| formula | space group | method | remark | E_mix (ref. Mg2CdTe3 and Mg2CdSe3, both Cc) [meV per atom] |
|---|---|---|---|---|
| Mg2CdTeSe2 | Cc | revTPSS | doubtful: it includes the strain energy of another functional's geometry | 13.81 |
| Mg4Cd2TeSe5 | P1 | HSE06 | doubtful: it includes the strain energy of another functional's geometry | 10.41 |